Task: estimate the LC-ωPBE-D3(BJ)/SMD//B3LYP-D4 result for the aqueous cleavage of the Si-O bond of SiF3-OB(OH)2 (a cluster model of borosilicate glass) by OH⁻ (3 further explicit waters, etchant at 1 mol/L, an alternative to the lowest path found, associative path) (remark: this method missed its lab check).
Answer: Gibbs free energy barrier at 25 °C (largest rise from the reactants or any preceding minimum) 57.0 kJ/mol

Q: What does LC-ωPBE-D3(BJ)/SMD//B3LYP-D4 give for the aqueous cleavage of the In-O bond of [In(OH)3-OSi(OH)3]⁻ (a cluster model of a silicate of In) by H2O2 (keeping its O-O bond) (3 extra explicit H2O, [etchant] = 1 M, incoming ligand coordinates to the metal first) (remark: this method missed its lab check; the metal has fewer neighbors than in many solids, so may react far more easily than its film; the metal may hold too few waters; ωB97M-V's barriers on metals are below measured ones; forms with a further bridge, which can be much lower, were left out)?
A: The Gibbs free energy barrier at 25 °C (largest rise from the reactants or any preceding minimum) is 36.0 kJ/mol and the log10 of the pseudo-first-order Eyring rate constant per bond in s⁻¹ at 25 °C and 1 mol/L etchant is 6.5.